DFT results

Task: estimate the WC result for a (001) slab of GaPt₂Si [P2₁/m] (6.2 Å film).
Answer: density of states within about 0.2 eV of the Fermi level 0.377 states/eV per atom

Q: What does HISS give for a (100)-oriented film of Sn₃ScMg₂ (about 9 Å thick ({110} on the underlying tetragonal axes), with In for the outermost Mg)?
A: The density of states within about 0.2 eV of the Fermi level is 0.453 states/eV per atom.

Q: What does HSEsol give for Mg3Ag3Zn2 [Immm]?
A: The density of states within about 0.2 eV of the Fermi level is 0.191 states/eV per atom.

Q: What does WC give for a (100) slab of RhPtLaGe₂ [P4/nmm] (8.5 Å film)?
A: The density of states within about 0.2 eV of the Fermi level is 0.657 states/eV per atom.

Q: What does r2SCAN meta-GGA give for a (110) slab of Ga₂Ba₃ [C2/c] (18.4 Å film)?
A: The density of states within about 0.2 eV of the Fermi level is 0.705 states/eV per atom.

Q: What does HSE06 hybrid DFT give for a (001) slab of Ta₃Sc₂C₄ [C2/m] (6.9 Å film)?
A: The density of states within about 0.2 eV of the Fermi level is 0.480 states/eV per atom.

Q: What does DFT (PBEsol) give for a (11-20) slab of RuLa₂Si [R3m] (4.2 Å film)?
A: The density of states within about 0.2 eV of the Fermi level is 1.314 states/eV per atom.

Q: What does r2SCAN meta-GGA give for a (100)-oriented film of Ca₄Sr₈Ba (about 7 Å thick (on the ordered crystal's own axes))?
A: The density of states within about 0.2 eV of the Fermi level is 1.249 states/eV per atom.

Q: What does rVV10 give for a (110) slab of Al₂Au₂U [Cmme] (8.5 Å film) (remark: not the ground state)?
A: The density of states within about 0.2 eV of the Fermi level is 1.172 states/eV per atom and the spin polarisation near the Fermi level is 45.50 %.

Task: estimate the HSE06 hybrid DFT result for Ni₃Ti₂Si₄ [P-3m1].
Answer: density of states within about 0.2 eV of the Fermi level 0.318 states/eV per atom

Task: estimate the BLYP result for a (010) slab of Ni₃Sb₂As₂ [P2₁/c] (15.9 Å film).
Answer: density of states within about 0.2 eV of the Fermi level 0.568 states/eV per atom

Q: What does DFT-LDA give for Al₃NiSc₃Si₂ [P-62m]?
A: The density of states within about 0.2 eV of the Fermi level is 0.455 states/eV per atom.